First-principles data

a free-standing (-111) film of 3 cation layers cut from monoclinic (P21/c) HfO2, bare
functional: r2SCAN+rVV10
remark: not checked against measurements
⟨M–O⟩ bond length of 2-coordinated surface O atoms: 1.97 angstrom
mean Bader charge of 2-coordinate oxygen at the surface: -1.21 e
⟨M–O⟩ bond length of 3-coordinated surface O atoms: 2.13 angstrom
mean Bader charge of 3-coordinate oxygen at the surface: -1.33 e
⟨M–O⟩ bond length of 4-coordinated surface O atoms: 2.18 angstrom
mean Bader charge of 4-coordinate oxygen at the surface: -1.35 e

free-standing ZrO2 slab (parent phase: tetragonal P42/nmc, orientation: (112), cation layers: 7), clean slab, indexed to a 3.6 × 3.6 × 5.2 Å bulk cell
functional: r2SCAN+rVV10
remark: not checked against measurements
⟨M–O⟩ bond length of 2-coordinated surface O atoms: 2.04 angstrom
mean Bader charge of 2-coordinate oxygen at the surface: -1.26 e
⟨M–O⟩ bond length of 3-coordinated surface O atoms: 2.13 angstrom
mean Bader charge of 3-coordinate oxygen at the surface: -1.32 e

a free-standing (011) film of 12 cation layers cut from non-polar orthorhombic (Pbcn) Hf0.5Zr0.5O2, indexed on a 4.9 × 5.7 × 5.2 Å cell, Hf and Zr in alternate planes, bare
functional: r2SCAN+rVV10
remark: not checked against measurements
average metal–oxygen bond distance for O bonded to 2 cations on the side with the lower vacuum level: 1.98 angstrom
average Bader charge of O bonded to 2 cations at the surface with the lower vacuum level: -1.25 e
average metal–oxygen bond distance for O bonded to 3 cations on the side with the lower vacuum level: 2.07 angstrom
average Bader charge of O bonded to 3 cations at the surface with the lower vacuum level: -1.32 e